First-principles data

At the DFT (PBEsol) level, the band of the antisymmetric Si-O stretch of O bonded to two Si (one mode per cell) at the reacting site after the step O-H* + SiMe3(NMe2) → O-SiMe3* + HNMe2 on (0001) surface of α-quartz SiO2 bearing 9.7 geminal silanols per nm² (1.4 nm² supercell) (remark: not checked against measurements; the product may have lower forms) shows an infrared intensity (per cell, field normal to the surface) of 200 km/mol.